DFT results

| formula | symmetry | functional | remark | excess enthalpy over a mechanical mixture of P4/mmm ScPt<sub>2</sub>Ag and P4/mmm ScCo<sub>2</sub>Ag [meV atom⁻¹] |
|---|---|---|---|---|
| Sc<sub>2</sub>Co<sub>3</sub>PtAg<sub>2</sub> | No. 69 | r²SCAN+rVV10 | doubtful: the cell and its end members may not have kept one structure | 14.71 |